Calculated properties

Q: What does r2SCAN+U+rVV10 give for LiMo2O4 (Imma)?
A: The computed E_gap is 1.42 eV.

Task: estimate the HSE06 result for LaYSe3 (Cmcm).
Answer: computed E_gap 1.21 eV

Task: estimate the HSEsol result for Ba15Zr4Ti12SnO48 (Cm).
Answer: computed E_gap 3.13 eV

Task: estimate the HSE06 result for calcium metagermanate wollastonite (P-1).
Answer: computed E_gap 5.43 eV

Task: estimate the r2SCANh result for La7InAl7TiO24 (P1).
Answer: computed E_gap 2.46 eV

Task: estimate the GW (G₀W₀@r2SCAN) result for K2Pt(CN)6 (P-31m) (start: r²SCAN).
Answer: computed E_gap 9.30 eV

Task: estimate the HSE06 result for BaLaTe4 (Pmma).
Answer: computed E_gap 0.00 eV

Q: What does HSE06 give for Na2SbBr5 (C2)?
A: The computed E_gap is 2.00 eV.

Task: estimate the DD-RSH-CAM with spin-orbit coupling result for LaBi3Ti3O12 (Pc).
Answer: computed E_gap 4.33 eV

Task: estimate the r2SCAN+rVV10 result for Mg4HgSe5 (R3m).
Answer: computed E_gap 1.24 eV

Q: What does HSE06 give for Ba7SrGa32O56 (C2)?
A: The computed E_gap is 4.24 eV.

Task: estimate the r2SCANh result for Sr15CaIn16O40 (P1).
Answer: computed E_gap 2.21 eV

Q: What does HSE06 give for La4AuI5 (C2/m)?
A: The computed E_gap is 0.00 eV.

Q: What does HSE06 give for BaMg2O3 (Immm)?
A: The computed E_gap is 4.71 eV.

Q: What does r2SCAN give for GdHg3 (P6_3/mmc)?
A: The computed E_gap is 0.00 eV.

Task: estimate the HSE06 result for Ag16ScIn7B8S32 (I-4).
Answer: computed E_gap 2.26 eV

Q: What does r2SCANh give for TiSn24Ge7O40 (P1)?
A: The computed E_gap is 2.41 eV.

Task: estimate the r2SCAN+rVV10 result for InSb3Te6 (P2_1/m).
Answer: computed E_gap 0.16 eV

Q: What does DD-RSH-CAM with spin-orbit coupling give for MgAl2GeN4 (I-42m)?
A: The computed E_gap is 5.48 eV.

Task: estimate the HSE06 result for TbB3O6 (terbium metaborate) (Pbcn) (remark: 4f levels left out).
Answer: computed E_gap 7.22 eV

Q: What does HSE06 give for BaSr2O3 (Immm)?
A: The computed E_gap is 3.90 eV.

Q: What does HSE06 give for MgVO3 (Cmcm)?
A: The computed E_gap is 4.19 eV.

Task: estimate the HSE06 result for Ba2Si3O8 (dibarium trisilicate) (P2_1).
Answer: computed E_gap 6.28 eV

Task: estimate the HSE06 result for CaCd3S4 (P-43m).
Answer: computed E_gap 2.73 eV